With r2SCAN, we obtain for an O atom (bonded to 3 Ga; 2.73 Å from the defect) at an O vacancy holding one H (charge +1; as H on metal; the missing O was bonded to 1 In and 2 Ga; nearest metals Ga at 1.7 Å, In at 2.2 Å, Ga at 2.5 Å, Zn at 3.0 Å and Ga at 3.5 Å) in reduced-density amorphous InGaZnO4 (ρ = 5.53 g cm⁻³) (remark: such values missed their lab check; a learned potential made the glass) a quadrupole coupling C_Q of ¹⁷O of 4.95 MHz and a field-gradient asymmetry η of 0.14.